Task: estimate the DFT (PBEsol) result for SiGe₃ (space group Cm, no. 8).
Answer: atomic volume 23.1 Å³/atom

Task: estimate the PBE+D3(BJ) result for the (110) surface of RbNaHI (space group P4mm, no. 99) (6.1 Å slab) (remark: doubtful: it includes the strain energy of another functional's geometry).
Answer: specific surface energy 0.16 J/m^2

Task: estimate the DFT (r2SCAN) result for a neutral missing Al atom (v_Al) (next to 1 As and 3 P) in Al₅P₄As (space group Cm, no. 8) (30-atom simulation cell).
Answer: net spin magnetization integrated over the cell 3.002 Bohr magnetons and highest spin magnetic moment among all atomic sites 0.310 Bohr magnetons

Task: estimate the DFT (r2SCAN) result for LuScSi₂O₇ (space group C2, no. 5) (remark: doubtful: it includes the strain energy of another functional's geometry).
Answer: formation enthalpy -3.50 eV/atom